DFT results

Q: What does DFT-r2SCAN give for Pd4 Se1 Te7 (P3m1)?
A: The calculated VBM–CBM gap is 0.00 eV.

Q: What does DFT-PBEsol give for Fe1 Hf2 Mo1 (Fm3̄m)?
A: The electronic density of states near the Fermi level (within about 0.2 eV) is 1.168 states/eV per atom, the Voigt–Reuss–Hill shear modulus is 65.26 GPa, the E_VRH is 174.4 GPa, the elastic modulus C11 is 292.9 GPa, the elastic modulus C12 is 119.4 GPa and the elastic modulus C44 is 53.87 GPa.